Calculated properties

PBEsol on r²SCAN+rVV10 geometries predicts that a free-standing (001) slab of tetragonal (P42/nmc) HfO2 with 6 cation layers (Miller indices referred to a 3.6 × 3.6 × 5.2 Å cell, under -1.5% biaxial strain, clean surfaces) (remark: not checked against measurements; it may have no barrier to the lower form; only metastable) has a γ_surf (mean of both faces, relative to the equally strained crystal) of 1.41 J/m², an E − E_bulk(monoclinic P21/c, unstrained) of 525.2 meV per cation and a magnitude of the vacuum-level offset between the two faces of 0.00 eV.

ωB97M-V/SMD//B3LYP-D4 gives the SiH2F-SiH3 + ClO⁻ reaction in water (Si–Si bond oxidation, silicon cluster model) (stepwise oxidation mechanism, 3 additional explicit waters, etchant concentration 1 mol/L) (remark: this method missed its lab check; rough, as its top isn't a saddle; only the oxidant's O transfer was searched, and its Cl transfer may be much faster) an activation free energy at 25 °C (largest rise from the reactants or any earlier minimum) of 40.7 kJ/mol, a log10 k (Eyring, per bond, k in s⁻¹, 25 °C, 1 M etchant) of 5.7 and a log_10 of the per-bond second-order Eyring rate constant (M⁻¹ s⁻¹) at 25 °C in the dilute limit of 5.7.

r²SCAN+rVV10 gives a C atom (in C8H21N2Si; bonded to 3 H and C; one of 4 alike) of reacted SiH2(NEt2)2 (split into C8H21N2Si (on Cu and O) and H (on Cu)) on bare, unpassivated (111) Cu2O (areal coverage of 0.81 per square nanometer) (remark: another termination may be more stable; the surface is metastable, as it has a lower form; includes a rearrangement of the slab; other products may be lower) a bond distance R(C–H) of 1.09 Å, an internuclear distance of the carbon-carbon bond of 1.52 Å and a vertical offset Δz from the highest non-H atom of the pre-adsorption surface of 3.8 Å.

transition-state theory on RPBE//r²SCAN+rVV10 gives the etch step (*Ge)2(*SiH)Ge• + CH2F2(g) → (*Ge)2(*SiH)GeF + CH2F(g) (the dangling bond taking F from CH2F2) on Si0.5Ge0.5(100)-(2×1), with one H on each dimer atom (1.22 nm² cell) (remark: r2SCAN+rVV10 missed its lab check on barriers; one random arrangement of the alloy; semilocal DFT tends to lower or remove radicals' barriers) a log₁₀ of the barrier-crossing rate (s⁻¹ per free site) from the gas phase at 25 °C and 1 Torr of -16.6, a log₁₀ of the barrier-crossing rate (s⁻¹ per free site) from the gas phase at 250 °C and 1 Torr of -8.1 and a log₁₀ of the barrier-crossing rate (s⁻¹ per free site) from the gas phase at 600 °C and 1 Torr of -3.2.

r²SCAN+rVV10 predicts that the band of the skeletal bend at N bonded to two C and two Ga (mixed with the Ga-N stretch of N bonded to two C and two Ga; skeletal bend at Ga bonded to N and three O; one mode per cell) at the reacting site after the step SiMe3(NMe2) → SiMe3* + NMe2* on clean (010) surface of the β polymorph of Ga2O3 (lateral cell size 1.4 nm²) (remark: not checked against measurements; the product may have lower forms) has a per-cell infrared absorption intensity for light polarized normal to the surface of 15 km/mol.

optB88-vdW//rev-vdW-DF2 predicts that the reaction HCHO* → CH2* + O* on Ru(0001) precovered with 1.3 dmpd per nm² (1.59 nm² cell, dmpd: 2,4-dimethylpentadienyl) (remark: the same calculation in rev-vdW-DF2 missed its lab check on clean surfaces' barriers; any barrier to entering the layer is left out) has an energy of the activated complex relative to the reactant in the gas phase of -0.40 eV.

LAK with a full core hole on r²SCAN geometries predicts that an O atom (neighbours Zn at 1.98 Å (which has 4 O), In at 2.15 Å (4 O), In at 2.20 Å (5 O), In at 2.42 Å (6 O)) in amorphous InGaZnO4 of low density (5.24 g/cm³) (defect-free, quenched sample 5, rearranged to a lower form, 1 eV broadening, energy scale calibrated to ZnO's measured peak) (remark: not checked against measurements; a learned potential made the glass) has a maximum cross-section σ_max of the 1st of 3 O K-edge absorption peaks of 0.88 Mb, a cross section at the 2nd of 3 maxima in the O K-edge NEXAFS of 1.01 Mb and an O K-edge XANES peak cross-section (peak 3 of 3) of 0.43 Mb.

binary-encounter-Bethe (BEB) theory on G0W0 levels//ωB97X-D3(BJ) predicts that gaseous InCl3(PMe3) (name: trichloro(trimethylphosphine)indium) (remark: not checked against measurements) has an electron-impact total ionization cross section (TICS) at 12 eV of 0.925 Å², an electron-impact total ionization cross section (TICS) at 15 eV of 4.32 Å², an electron-impact total ionization cross section (TICS) at 20 eV of 10.6 Å², an electron-impact total ionization cross section (TICS) at 30 eV of 19.2 Å², an electron-impact total ionization cross section (TICS) at 50 eV of 26.0 Å² and an electron-impact total ionization cross section (TICS) at 70 eV of 27.2 Å².